First-principles data

bare Mo(110) surface, reaction SiMe2(C2H4CF3)(NMe2) → C7H15F3NSi* + H* (by C-H scission; SiMe2(C2H4CF3)(NMe2) = (dimethylamino)dimethyl(3,3,3-trifluoropropyl)silane), 1.12 nm² of surface per supercell by r2SCAN+rVV10 (remark: not checked against measurements) -> ΔE_rxn (separated reactants → adsorbed products) -2.33 eV
SiH₃CH₃* dissociation to CH₃* + SiH₃* on Si-terminated MoSi₂(112) (tetragonal phase) by RPBE//rev-vdW-DF2 (remark: not checked against measurements) -> ΔEr (each adsorbed species calculated separately) -1.08 eV
the reaction Al(CH3)2* + RuCl4* → Al(CH3)2Cl* + RuCl3* on Ru(0001) by rev-vdW-DF2 (remark: this method puts whole depositions too far uphill) -> ΔEr (each adsorbed species calculated separately) 0.42 eV
Si(111) with one H bonded to every outermost Si atom, etch step (*Si)GeCl3 + H(g) → *Si• + GeHCl3(g) (H• breaking the last Ge-Si back bond, from the Ge side), periodic surface cell, 1.15 nm² in area by rev-vdW-DF2//r2SCAN+rVV10 (remark: not checked against measurements; its electronic state is in doubt) -> reaction energy from the separated reactants to the adsorbed products, before desorption -0.90 eV, desorption energy of the volatile product 0.34 eV
reaction Rh(MeCp)(chd)* → Rh(chd)* + (MeCp)* on Rh(111), chd: 1,3-cyclohexadiene by optB88-vdW//rev-vdW-DF2 (remark: this method puts whole depositions too far uphill) -> ΔEr (each adsorbed species calculated separately) -2.11 eV
dried amorphous SiO2, with strained, exposed Si and 1.4 free OH per nm², reaction O-H* + SiMe3(NMe2) → O-SiMe3* + HNMe2 (SiMe3(NMe2) = (dimethylamino)trimethylsilane), 1.45 nm² cell by ωB97M-V//r2SCAN+rVV10 (remark: not checked against measurements; one patch of a glass that a learned potential made; the slab has a lower form) -> ΔE_rxn (separated reactants → adsorbed products) -1.58 eV, reaction energy between isolated reactants and isolated products -1.06 eV, E_des of the gaseous product 0.52 eV
amorphous Si₃N₄ surface with 4.3 NH₂ nm⁻² and 4.3 NH nm⁻², reaction C3H7Cl2Si* + H2O → C3H8Cl2OSi + H* at a full inhibitor layer of trichloro(propyl)silane (bound by Si(nPr)Cl3 + H* → SiC3H7Cl2* + HCl; 2.6 per nm²), 1.16 nm² of surface per supercell by rev-vdW-DF2//r2SCAN+rVV10 (remark: r2SCAN+rVV10 missed its lab check on layers' densities and losses; its edge-sharing tetrahedra may be unusually reactive; one patch of a glass that a learned potential made; the slab has a lower form) -> ΔE_rxn (separated reactants → adsorbed products) -0.59 eV, reaction energy between isolated reactants and isolated products 0.13 eV, E_des of the gaseous product 0.72 eV
surface reaction cyclo[C(CH₂CH₃)(SiH)CHCHCHCH]* → cyclo[C(CH₂CH₃)(Si)CHCHCHCH]* + H* over the Si-terminated (111) plane of NiSi₂ by RPBE//rev-vdW-DF2 (remark: not checked against measurements) -> ΔEr (each adsorbed species calculated separately) 0.12 eV
amorphous TiO₂ surface with an OH density of 4.1 nm⁻², reaction Ru(tmm)(CO)3 → Ru(tmm)(CO)2* + CO (Ru(tmm)(CO)3 = tricarbonyl(trimethylenemethane)ruthenium) at a full inhibitor layer of aniline (bound by aniline + OH* → C6H6N* + H2O; 2.7 per nm²), less one molecule per cell,, 1.46 nm² of surface per supercell by r2SCAN+rVV10 (remark: not checked against measurements; one patch of a glass that a learned potential made) -> ΔE_rxn (separated reactants → adsorbed products) 0.09 eV, reaction energy between isolated reactants and isolated products 0.46 eV
decomposition of adsorbed Co(CO)₃(NO) to adsorbed Co(CO)₂(NO) and adsorbed CO on the Co(0001) surface by RPBE//rev-vdW-DF2 (remark: this method puts whole depositions too far uphill; a ligand is bound by another atom than usual) -> ΔEr (each adsorbed species calculated separately) -0.72 eV
the reaction HCl* → Cl* + H* on Ir(111) precovered with 5.8 O per nm², 1.03 nm² cell by RPBE//rev-vdW-DF2 (remark: not checked against measurements; an adsorbed state may be short-lived) -> ΔEr (each adsorbed species calculated separately) -0.59 eV
surface reaction CH₃CH₂CH₃_ads → CH₃CH₂CH₂_ads + H_ads on TiN(100), N/Ti termination by RPBE//rev-vdW-DF2 (remark: not checked against measurements) -> ΔEr (each adsorbed species calculated separately) 1.24 eV
Si₂₇C₁₈O₄₅H₅₄ model of organosilicate glass (SiCOH) with a methyl-to-silicon ratio of 2:3, reaction Si-O + HBr → Si-Br + H-O of one molecule with one Si-O bond, a single 1.65 Å bond, picked for its low TS energy, between the attacked Si (bound to 3 O, 1 C) and the leaving O (bound to 2 Si, bond angle 127°) by PBE0-D3(BJ) on r2SCAN+rVV10 geometries (remark: the same calculation in r2SCAN+rVV10 missed its lab check on reaction energies; the glass is a bond-switching model) -> energy of the product minus that of the free molecule plus the empty glass 0.05 eV
amorphous Ta₂O₅ surface with an OH density of 4.7 nm⁻², reaction O-H* + Si(nPr)(OMe)3 → O-Si(nPr)(OMe)2* + MeOH (Si(nPr)(OMe)3 = trimethoxy(propyl)silane), 1.27 nm² of surface per supercell by optB88-vdW//r2SCAN+rVV10 (remark: not checked against measurements; one patch of a glass that a learned potential made; other bonds change too; the slab has a lower form) -> ΔE_rxn (separated reactants → adsorbed products) -2.05 eV, reaction energy between isolated reactants and isolated products -1.23 eV, E_des of the gaseous product 0.82 eV
CHNH(ads) → CNH(ads) + H(ads) on Si-terminated PtSi(011) (axes b < a < c) by rev-vdW-DF2 (remark: not checked against measurements) -> ΔEr (each adsorbed species calculated separately) 0.64 eV
elementary step SiHI* + * → SiI* + H* on tetragonal WSi₂(112) with Si termination by RPBE//rev-vdW-DF2 (remark: not checked against measurements) -> ΔEr (each adsorbed species calculated separately) -0.27 eV